First-principles data

formula  symmetry  system  theory  remark  result
bare Si0.5Ge0.5(100), with buckled dimers (p(2×2))  -  C atom (in C2H5Zn; bonded to 2 H, C and Zn) of reacted ZnEt2 (split into C2H5Zn (on Ge) and C2H5 (on Si)), coverage 0.82 per nm²  r2SCAN on r2SCAN+rVV10 geometries  one random arrangement of the alloy; other products may be lower  Bader charge of C (ground state) -0.22 e; Bader charge of C (with the core hole, counting its charge) -1.14 e; adsorbate's gain of Bader electrons with the core hole (which overstates the charge transfer) 0.40
Co(0001) (clean surface)  -  C atom (bonded to 3 H and Pt; one of 3 alike) of intact adsorbed Pt(MeCp)Me3, adsorption density 1.19 nm⁻²  r2SCAN on r2SCAN+rVV10 geometries  at best metastable, as a reacted form is lower  Bader charge of C (ground state) -0.11 e; range of the initial-state C 1s shifts over the like atoms (highest less lowest) 0.22 eV
OH-terminated α-cristobalite SiO2(101) bearing 4.9 single Si–OH groups per square nanometer  -  C atom (in a molecule with no bond to the surface; bonded to 2 H, O and C; one of 2 alike) of intact adsorbed ethylene glycol, adsorption density 0.61 nm⁻²  r2SCAN on r2SCAN+rVV10 geometries  -  Bader charge of C (ground state) 0.52 e; Bader charge of C (with the core hole, counting its charge) -0.57 e; adsorbate's gain of Bader electrons with the core hole (which overstates the charge transfer) 0.09; range of the initial-state C 1s shifts over the like atoms (highest less lowest) 0.14 eV
4H-SiC  P6_3mc, no. 186  P-Ti pair (P_C–Ti_Si), 4H stacking, q = +1, on lattice sites C (4 × Si, d = 1.89 Å) and Si (4 × C, d = 1.88–1.89 Å)  r2SCAN  -  Bader charge of C (mean over 3 atoms 2.3 Å from the defect's centre) -2.48 e; Bader charge of Si (mean over 3 atoms 2.9 Å from the defect's centre) 2.65 e; Bader charge of C (mean over 4 atoms 3.4 Å from the defect's centre) -2.73 e; Bader charge of C (one atom 3.5 Å from the defect's centre) -2.64 e; Bader charge of Si (mean over 3 atoms 3.6 Å from the defect's centre) 2.70 e; Bader charge of C (mean over 2 atoms 4.3 Å from the defect's centre) -2.72 e
bare (100)-oriented silicon surface with asymmetric dimers in a primitive (2×2) pattern  -  C atom (in C5H5; bonded to H and 2 C; C-C 1.36 to 1.47 Å; one of 2 alike) of the adsorbed product of the step MgCp2 → Mg(C5H5)* + C5H5*, adsorption density 0.85 nm⁻²  r2SCAN on r2SCAN+rVV10 geometries  the product may have lower forms; less sure, as electrons probably drifted into a level that the hole pulls down  Bader charge of C (with the core hole, counting its charge) -1.22 e; adsorbate's gain of Bader electrons with the core hole (which overstates the charge transfer) 0.33
bare GaN (10-10) substrate  -  C atom (bonded to H and 2 C; C-C 1.39 Å) of intact adsorbed pyridine, adsorption density 1.01 nm⁻²  r2SCAN on r2SCAN+rVV10 geometries  -  Bader charge of C (ground state) -0.09 e
bare β-Si3N4(10-10)  -  C atom (in CH3Ga; bonded to 3 H and Ga) of reacted GaMe3 (split into CH3Ga (on N) and 2 × CH3 (on Si)), coverage 0.76 per nm²  r2SCAN on r2SCAN+rVV10 geometries  other products may be lower  Bader charge of C (ground state) -0.45 e; Bader charge of C (with the core hole, counting its charge) -1.23 e; adsorbate's gain of Bader electrons with the core hole (which overstates the charge transfer) 0.30
hydroxylated m-HfO2(-111) surface with terminal OH, bridging OH and H2O coverages of 2.3, 2.3 and 2.3 nm⁻²  -  C atom (in C12H33HfN4; bonded to 3 H and N; C-N 1.46 Å; one of 3 alike) of reacted Hf(NEtMe)4 (turned into C12H33HfN4 (with H from the slab, on Hf and O)), adsorption density 0.76 nm⁻²  r2SCAN on r2SCAN+rVV10 geometries  other products may be lower  Bader charge of C (ground state) 0.41 e; Bader charge of C (with the core hole, counting its charge) -0.76 e; adsorbate's gain of Bader electrons with the core hole (which overstates the charge transfer) 0.14; range of the initial-state C 1s shifts over the like atoms (highest less lowest) 0.23 eV
W(110) (clean surface)  -  C atom (bonded to 3 H and N; one of 2 alike) of intact adsorbed HNMe2, adsorption density 0.88 nm⁻²  r2SCAN on r2SCAN+rVV10 geometries  -  Bader charge of C (ground state) 0.32 e; Bader charge of C (with the core hole, counting its charge) -0.81 e; adsorbate's gain of Bader electrons with the core hole (which overstates the charge transfer) 0.37